First-principles data

According to harmonic transition-state theory on rev-vdW-DF2, the reaction RhO(EtCp)* → RhO* + (EtCp)* on Rh(100) (remark: this method missed its lab check on barriers; further bonds break past the saddle) has a log10 of the site-normalized backward rate constant in s⁻¹ at unit coverages, 300 °C of 5.4.
According to harmonic transition-state theory on RPBE//rev-vdW-DF2, the reaction Ru(C2H5)Cp(CO)2* → Ru(C2H5)Cp(CO)* + CO* on Ru(10-15) (remark: an adsorbate's ring lies on the surface, and has nearly left its metal) has a log10 of the site-normalized backward rate constant in s⁻¹ at unit coverages, 300 °C of -3.2.